[ωB97X-D3(BJ)] gaseous AsClBr2⁻, doublet, anion of: dibromochloroarsine: R_As–Cl = 2.184 Å, center–ligand internuclear distance R(As–Br) = 2.603 Å, Br–As–Br interatomic angle = 175 degrees, Br–As–Cl angle = 93 degrees
[ωB97X-D3(BJ)] gaseous AsCl2(OtBu), name: (tert-butoxy)dichloroarsine: center–ligand internuclear distance R(As–Cl) = 2.191 Å, R_As–O = 1.727 Å, Cl–As–Cl interatomic angle = 97 degrees, narrowest Cl–As–O angle = 103 degrees, largest Cl–As–O bond angle = 104 degrees